Relaxed structures from a DFT study of Ni on In's site at the In core of the 30° Shockley partial in InP (F-43m)

They can include metastable forms and reference structures, such as a clean host or a free molecule. Learned potentials proposed many of the starting structures, and made any amorphous part.

The defect in the dipole's cell (In287NiP288, charge +3, net moment 2 μB), relaxed in r2SCAN:
576
Lattice="22.3452 -20.4671 0.9988 21.172 20.4671 -0.9253 0 0 16.707" pbc="T T T"
P 13.005 9.782 -0.395
In 15.428 10.637 -0.282
In 29.913 10.634 -0.34
P 15.452 13.212 -0.278
P 17.895 6.389 -0.218
P 25.145 6.375 -0.174
In 20.311 7.229 -0.179
In 27.54 7.238 -0.234
P 20.282 9.785 -0.206
P 27.513 9.784 -0.248
In 22.695 10.63 -0.198
P 22.696 13.186 -0.171
In 17.883 14.045 -0.19
In 25.103 14.036 -0.202
P 22.813 2.967 -0.082
In 17.969 3.837 -0.14
In 25.206 3.824 -0.101
P 17.945 16.611 -0.115
P 25.125 16.59 -0.127
In 20.377 17.472 -0.082
In 15.865 0.441 0.046
P 13.526 -0.481 0.144
P 20.56 -0.428 0.061
P 27.832 -0.449 0.076
In 22.965 0.416 0.059
P 18.304 -3.827 0.211
P 25.587 -3.841 0.225
In 20.711 -2.981 0.184
In 13.552 -3.034 0.293
In 28.003 -3.004 0.273
P 30.525 -7.242 0.41
P 32.968 -3.764 0.404
In 11.178 -6.564 0.479
In 32.94 -6.362 0.504
P 11.228 -4.051 0.491
P 8.742 -7.294 0.617
In 6.345 -3.012 0.732
In 35.415 -3.015 0.793
P 6.383 -0.449 0.864
In 4.049 0.464 0.977
P 35.703 -0.447 1.12
P 42.889 -0.431 1.063
In 40.489 0.434 1.1
P 4.403 2.997 1.234
In 6.858 3.824 1.301
P 6.918 6.381 1.422
In 35.981 3.94 1.452
P 35.98 6.469 1.532
P 9.97 -0.639 1.63
In 33.543 0.67 1.584
In 9.358 7.189 1.624
P 11.893 2.917 1.722
P 33.564 3.152 1.698
In 31.154 7.271 1.708
P 31.142 9.812 1.731
In 11.792 10.647 1.676
P 14.244 6.379 1.773
P 28.765 6.4 1.85
P 16.648 9.793 1.817
In 26.307 10.633 1.847
In 14.303 3.821 1.854
In 28.797 3.856 1.908
P 21.525 6.378 1.919
In 16.666 7.23 1.857
In 23.932 7.228 1.912
P 23.903 9.781 1.889
In 19.07 10.633 1.878
P 19.086 13.195 1.9
P 26.304 13.185 1.873
In 21.503 14.044 1.923
P 19.188 2.977 1.971
P 26.426 2.967 1.993
In 21.596 3.825 1.995
P 21.557 16.604 2.002
In 23.972 17.468 1.985
In 12.243 0.406 2.146
In 26.597 0.42 2.144
In 21.935 -16.617 2.224
P 16.961 -0.425 2.196
P 24.206 -0.442 2.153
P 31.396 -0.437 2.173
In 19.362 0.429 2.154
P 19.515 -17.481 2.257
P 22.002 -14.061 2.321
In 24.423 -13.212 2.335
In 22.002 -6.388 2.346
P 21.939 -3.833 2.277
In 17.109 -2.977 2.304
In 24.35 -2.995 2.295
In 17.221 -13.168 2.376
P 24.445 -10.652 2.372
P 17.208 -10.623 2.415
In 19.62 -9.781 2.37
In 26.867 -9.814 2.424
P 19.59 -7.229 2.358
P 26.861 -7.249 2.399
In 14.757 -6.398 2.443
P 14.714 -3.845 2.408
P 29.253 -3.839 2.392
In 29.282 -6.412 2.48
In 9.961 -3.103 2.473
In 31.677 -3.003 2.452
P 31.724 -10.698 2.572
In 12.377 -9.808 2.558
P 12.36 -7.265 2.603
P 34.158 -7.236 2.616
In 7.535 -6.441 2.713
In 36.592 -6.422 2.813
P 7.558 -3.891 2.771
In 7.813 0.423 2.798
P 36.646 -3.847 2.885
In 39.093 -3.013 2.982
P 2.945 -0.439 3.079
In 0.557 0.436 3.119
P 39.291 -0.449 3.19
In 36.946 0.487 3.222
P 8.132 2.922 3.375
P 37.106 3.022 3.527
In 34.786 7.287 3.643
In 10.591 3.714 3.749
P 10.582 6.3 3.735
In 32.325 3.956 3.804
P 32.369 6.476 3.798
In 12.999 7.199 3.844
P 13.004 9.776 3.783
In 29.929 10.652 3.829
In 27.548 7.247 3.941
P 27.527 9.796 3.926
In 15.428 10.624 3.9
P 15.454 13.195 3.912
P 15.53 2.969 3.98
P 29.998 3.003 4.014
In 17.954 3.82 4.042
P 17.886 6.379 3.96
P 25.154 6.381 4
In 20.304 7.226 3.999
P 20.282 9.785 3.97
In 22.696 10.636 3.979
P 22.709 13.196 4.004
In 17.881 14.034 3.991
In 25.12 14.054 3.974
P 25.182 16.614 4.049
P 22.823 2.97 4.092
In 25.215 3.83 4.074
P 17.938 16.599 4.071
In 20.365 17.459 4.1
P 20.604 -0.434 4.232
In 15.67 0.425 4.246
In 22.996 0.421 4.232
In 30.145 0.472 4.231
P 23.12 -17.477 4.31
In 25.548 -16.618 4.326
P 27.798 -0.457 4.264
In 18.354 -16.596 4.36
P 25.623 -14.062 4.427
In 20.812 -13.194 4.416
P 23.213 -7.239 4.442
In 18.384 -6.387 4.45
P 18.327 -3.835 4.386
P 25.577 -3.845 4.402
In 20.728 -2.986 4.361
P 13.229 -0.435 4.371
P 18.396 -14.045 4.454
In 28.05 -13.223 4.501
P 28.085 -10.659 4.524
P 20.817 -10.639 4.457
In 16.008 -9.787 4.516
In 23.234 -9.797 4.457
P 15.98 -7.241 4.514
In 25.631 -6.407 4.476
In 13.479 -2.985 4.474
In 27.993 -3.014 4.454
P 13.605 -10.648 4.611
In 30.512 -9.825 4.641
P 30.523 -7.246 4.588
P 32.969 -3.777 4.592
In 11.116 -6.354 4.665
In 32.943 -6.377 4.684
P 11.06 -3.767 4.684
P 8.738 -7.265 4.791
In 6.43 -3.005 4.901
In 35.419 -3.021 4.972
P 6.716 -0.444 4.991
In 4.268 0.422 5.123
P 35.696 -0.443 5.29
P 42.859 -0.446 5.255
In 40.485 0.441 5.302
P 4.436 2.976 5.4
In 6.879 3.806 5.459
In 35.989 3.947 5.644
P 6.928 6.369 5.585
P 35.983 6.473 5.725
In 33.549 0.676 5.834
In 9.361 7.188 5.793
P 11.843 2.882 5.929
P 33.569 3.158 5.891
In 31.145 7.293 5.901
P 31.139 9.828 5.909
In 11.792 10.645 5.853
In 14.275 3.79 6.043
P 14.23 6.356 5.955
P 28.761 6.405 6.029
In 16.655 7.216 6.036
P 16.645 9.781 6
In 26.307 10.627 6.021
P 19.195 2.977 6.144
In 28.787 3.862 6.101
P 21.528 6.378 6.093
In 23.934 7.225 6.087
P 23.902 9.778 6.064
In 19.067 10.627 6.056
P 19.087 13.19 6.079
P 26.298 13.177 6.053
In 21.505 14.043 6.098
In 23.977 17.476 6.146
P 26.42 2.965 6.174
In 21.602 3.824 6.168
P 21.562 16.604 6.175
P 16.982 -0.433 6.294
P 24.193 -0.444 6.345
In 19.378 0.428 6.293
In 26.58 0.418 6.34
P 19.514 -17.476 6.44
In 21.933 -16.61 6.406
P 31.395 -0.44 6.36
P 22 -14.056 6.499
In 24.419 -13.202 6.514
P 24.444 -10.645 6.549
P 19.588 -7.229 6.543
In 22 -6.39 6.528
P 14.716 -3.852 6.534
P 21.937 -3.835 6.463
In 17.108 -2.984 6.461
In 24.346 -2.998 6.477
In 17.226 -13.166 6.558
P 17.208 -10.621 6.602
In 19.621 -9.781 6.551
In 26.866 -9.812 6.604
P 26.86 -7.247 6.577
In 14.763 -6.403 6.601
P 29.249 -3.842 6.57
In 31.672 -3.012 6.637
In 12.107 0.399 6.566
P 31.724 -10.7 6.747
In 12.379 -9.812 6.692
P 12.363 -7.27 6.692
In 29.282 -6.415 6.659
P 34.158 -7.239 6.798
In 7.53 -6.459 6.902
In 9.927 -3.103 6.913
In 36.591 -6.422 6.994
P 7.529 -3.912 6.99
P 36.642 -3.845 7.069
In 39.091 -3.016 7.166
P 2.973 -0.428 7.179
In 7.675 0.439 7.223
In 0.576 0.436 7.258
P 39.281 -0.451 7.38
In 36.935 0.484 7.426
P 8.088 2.958 7.576
P 9.93 -0.631 7.737
P 37.107 3.017 7.712
In 34.778 7.318 7.83
In 10.56 3.734 7.945
P 10.573 6.314 7.914
In 32.33 3.96 8.007
P 32.369 6.483 7.98
In 12.995 7.204 8.021
P 13.004 9.781 7.961
In 29.915 10.631 8.017
P 17.895 6.389 8.136
In 27.54 7.239 8.124
P 20.283 9.784 8.148
P 27.514 9.784 8.105
In 15.428 10.632 8.079
P 15.453 13.205 8.095
P 15.559 2.974 8.153
P 30.001 3.004 8.194
In 17.97 3.836 8.214
P 25.146 6.374 8.179
In 20.312 7.228 8.175
In 22.695 10.629 8.155
P 22.697 13.185 8.182
In 17.884 14.04 8.169
In 25.104 14.035 8.151
P 25.126 16.589 8.227
P 22.814 2.966 8.272
In 25.208 3.823 8.258
P 17.947 16.605 8.251
In 20.378 17.469 8.278
P 27.804 -0.456 8.444
P 20.565 -0.427 8.418
In 15.865 0.441 8.4
In 22.972 0.416 8.421
In 30.151 0.474 8.429
P 23.129 -17.478 8.482
In 18.354 -16.599 8.546
In 25.559 -16.62 8.488
In 20.712 -2.98 8.539
P 13.526 -0.481 8.498
P 25.627 -14.064 8.595
P 18.397 -14.048 8.635
In 20.812 -13.196 8.597
P 20.821 -10.641 8.635
In 23.236 -9.798 8.637
P 23.217 -7.24 8.62
In 18.372 -6.38 8.629
P 18.306 -3.825 8.566
P 25.579 -3.845 8.58
In 13.552 -3.034 8.647
In 27.994 -3.013 8.636
In 28.058 -13.235 8.67
P 28.086 -10.667 8.699
In 15.995 -9.776 8.696
P 15.962 -7.226 8.696
In 25.633 -6.405 8.655
P 13.58 -10.607 8.791
In 30.512 -9.829 8.819
P 30.521 -7.248 8.766
In 11.179 -6.564 8.833
P 11.229 -4.051 8.845
P 32.965 -3.777 8.773
In 32.94 -6.375 8.864
P 8.743 -7.296 8.971
In 6.346 -3.013 9.084
In 35.414 -3.012 9.156
P 6.383 -0.45 9.218
In 4.05 0.463 9.332
P 42.895 -0.434 9.429
P 35.678 -0.44 9.48
In 40.498 0.434 9.488
P 4.403 2.997 9.588
In 6.858 3.824 9.655
In 35.984 3.937 9.831
P 6.918 6.381 9.777
P 35.982 6.467 9.894
P 9.971 -0.639 9.982
In 9.358 7.19 9.978
In 11.792 10.649 10.032
In 33.552 0.678 10.129
P 11.893 2.917 10.075
P 33.565 3.163 10.086
P 14.245 6.378 10.127
In 31.149 7.28 10.094
P 31.141 9.82 10.095
In 14.303 3.82 10.207
P 28.762 6.403 10.208
In 16.667 7.228 10.212
P 16.65 9.79 10.176
P 23.903 9.781 10.242
In 19.072 10.631 10.233
In 26.308 10.633 10.201
P 26.304 13.185 10.226
P 19.189 2.976 10.325
In 21.597 3.824 10.35
In 28.796 3.86 10.289
P 21.526 6.378 10.272
In 23.932 7.227 10.266
P 19.088 13.192 10.258
In 21.505 14.043 10.278
In 23.974 17.467 10.339
P 26.427 2.966 10.353
P 21.559 16.602 10.358
P 16.961 -0.425 10.549
P 24.215 -0.439 10.518
P 31.379 -0.439 10.547
In 12.243 0.406 10.499
In 19.363 0.428 10.509
In 26.611 0.421 10.533
P 19.518 -17.481 10.621
In 21.938 -16.617 10.583
P 21.94 -3.832 10.632
P 22.003 -14.061 10.678
In 17.222 -13.168 10.734
In 24.424 -13.212 10.69
P 24.445 -10.652 10.727
In 19.621 -9.781 10.725
P 19.591 -7.229 10.713
In 22.002 -6.387 10.702
P 29.246 -3.84 10.75
In 17.109 -2.977 10.659
In 24.35 -2.993 10.654
P 17.209 -10.623 10.77
In 26.866 -9.814 10.779
P 26.859 -7.249 10.754
In 14.757 -6.397 10.798
In 29.279 -6.411 10.836
P 14.714 -3.844 10.762
In 9.962 -3.103 10.826
In 31.669 -3.006 10.82
P 31.724 -10.698 10.928
In 12.377 -9.806 10.916
P 12.36 -7.263 10.958
P 34.157 -7.234 10.978
In 7.535 -6.441 11.066
P 7.559 -3.891 11.123
In 36.584 -6.402 11.177
In 7.815 0.424 11.151
P 36.629 -3.824 11.26
In 39.082 -3.011 11.341
P 2.95 -0.44 11.436
In 0.563 0.435 11.481
P 39.26 -0.448 11.558
In 36.894 0.461 11.652
P 8.133 2.922 11.728
P 37.105 3.007 11.896
In 34.779 7.283 12.006
In 10.592 3.715 12.103
P 10.583 6.3 12.089
P 13.005 9.778 12.138
In 32.364 3.923 12.246
P 32.372 6.454 12.167
In 13 7.201 12.198
In 29.926 10.659 12.189
P 15.53 2.969 12.334
P 17.887 6.377 12.314
In 27.546 7.249 12.3
P 20.284 9.784 12.324
P 27.525 9.798 12.282
In 15.427 10.63 12.254
In 22.697 10.635 12.332
P 15.453 13.202 12.264
In 17.881 14.039 12.346
In 25.122 14.053 12.327
P 22.822 2.97 12.447
P 30.01 3.002 12.37
In 17.954 3.819 12.395
In 25.214 3.83 12.432
P 25.152 6.381 12.355
In 20.305 7.225 12.353
P 22.711 13.195 12.358
P 17.935 16.602 12.426
P 25.184 16.614 12.402
In 20.363 17.459 12.454
P 20.603 -0.434 12.587
P 27.859 -0.435 12.638
In 15.669 0.425 12.599
In 22.995 0.421 12.589
P 23.124 -17.477 12.667
In 18.345 -16.6 12.724
In 25.551 -16.617 12.681
P 18.326 -3.837 12.741
In 20.727 -2.987 12.716
P 13.227 -0.435 12.724
In 30.244 0.476 12.681
P 25.625 -14.06 12.782
P 18.394 -14.048 12.811
In 20.809 -13.195 12.772
P 20.818 -10.639 12.811
In 23.235 -9.794 12.812
P 23.218 -7.235 12.797
In 18.383 -6.389 12.804
In 25.637 -6.399 12.832
P 25.587 -3.837 12.758
In 13.479 -2.984 12.828
In 28.002 -2.992 12.817
In 28.052 -13.22 12.856
P 28.086 -10.655 12.878
In 16.007 -9.79 12.872
P 15.98 -7.243 12.869
P 30.525 -7.24 12.941
P 32.966 -3.765 12.948
P 13.604 -10.651 12.967
In 30.513 -9.819 12.996
In 11.115 -6.353 13.019
In 32.94 -6.357 13.042
P 11.059 -3.765 13.037
P 8.736 -7.26 13.147
In 6.432 -3.004 13.254
In 35.388 -2.898 13.321
P 6.72 -0.444 13.344
In 4.274 0.423 13.477
P 42.851 -0.445 13.609
P 35.44 -0.309 13.648
In 40.473 0.436 13.663
Ni 33.453 0.693 13.849
P 4.439 2.977 13.754
In 6.881 3.808 13.813
P 6.93 6.371 13.939
In 35.909 3.897 13.997
P 35.964 6.436 14.077
In 9.363 7.192 14.146
P 33.571 2.889 14.23
In 11.794 10.653 14.206
P 11.843 2.883 14.283
P 14.231 6.356 14.308
In 31.147 7.291 14.255
P 31.138 9.828 14.264
In 14.275 3.79 14.396
P 21.527 6.378 14.447
P 28.762 6.404 14.383
In 16.656 7.216 14.388
In 23.933 7.226 14.441
P 16.646 9.781 14.35
P 23.901 9.779 14.418
In 19.068 10.628 14.409
In 26.306 10.628 14.376
P 19.088 13.19 14.431
P 26.298 13.178 14.408
P 19.194 2.977 14.497
P 26.423 2.967 14.528
In 21.6 3.825 14.522
In 28.795 3.857 14.45
In 21.506 14.043 14.451
P 21.563 16.604 14.526
In 23.978 17.476 14.499
P 16.979 -0.434 14.647
In 19.373 0.428 14.645
P 24.199 -0.442 14.698
P 31.658 -0.307 14.731
In 26.591 0.418 14.688
P 19.515 -17.479 14.796
In 21.932 -16.609 14.761
P 21.938 -3.836 14.817
In 17.107 -2.985 14.815
In 24.348 -2.996 14.83
P 22.002 -14.054 14.854
In 17.206 -13.187 14.912
In 24.421 -13.197 14.867
P 24.45 -10.638 14.902
In 19.614 -9.789 14.905
P 19.586 -7.234 14.897
P 26.875 -7.231 14.93
In 21.999 -6.392 14.882
P 14.715 -3.853 14.888
P 29.283 -3.804 14.922
In 12.107 0.399 14.92
P 17.201 -10.637 14.955
In 12.377 -9.812 15.045
In 26.873 -9.799 14.957
P 12.363 -7.27 15.045
In 14.762 -6.405 14.954
In 29.299 -6.384 15.01
In 31.697 -2.896 14.975
P 31.727 -10.696 15.1
P 34.159 -7.231 15.149
In 7.529 -6.454 15.257
In 36.585 -6.389 15.332
P 7.528 -3.909 15.345
In 9.927 -3.102 15.267
P 36.63 -3.808 15.393
In 39.081 -2.993 15.513
P 2.975 -0.428 15.529
In 0.578 0.436 15.605
In 7.676 0.44 15.577
P 39.222 -0.429 15.718
In 36.834 0.478 15.697
P 8.088 2.959 15.93
P 9.93 -0.63 16.093
P 37.094 3.006 16.053
In 34.768 7.31 16.171
In 10.56 3.735 16.299
In 32.372 3.898 16.264
P 10.575 6.315 16.267
P 32.374 6.439 16.313
In 12.996 7.205 16.374
P 15.559 2.974 16.507
P 30.017 3 16.537
In 30.197 0.458 16.703
P 23.132 -17.478 16.834
In 25.56 -16.619 16.841
In 18.336 -16.604 16.891
P 25.628 -14.061 16.947
In 20.808 -13.197 16.949
P 18.394 -14.052 16.986
In 28.059 -13.232 17.022
P 20.82 -10.642 16.987
In 15.992 -9.781 17.047
In 23.236 -9.797 16.99
P 15.961 -7.23 17.048
P 23.22 -7.239 16.973
In 18.37 -6.382 16.981
In 25.637 -6.402 17.006
P 28.088 -10.663 17.051
P 13.578 -10.614 17.142
In 30.514 -9.823 17.17
